Simulation summary

## amorphous Al₂O₃ surface bearing 7.2 OH groups per nm², reaction C6H4N3* + H2 → benzotriazole + H* at a full inhibitor layer of benzotriazole (bound by benzotriazole + OH* → C6H4N3* + H2O; 3.6 per nm²), in-plane cell area 1.11 nm²
optB88-vdW//r2SCAN+rVV10 results
remark: r2SCAN+rVV10 missed its lab check on layers' densities and losses; one patch of a glass that a learned potential made; other bonds change too; the slab has a lower form
transition-state energy referenced to the reactants at infinite separation: 1.62 eV
reaction energy to the adsorbed products, relative to the separated reactants: 0.58 eV
reaction energy between isolated reactants and isolated products: 2.15 eV
reaction energy for desorption of the gaseous product: 1.58 eV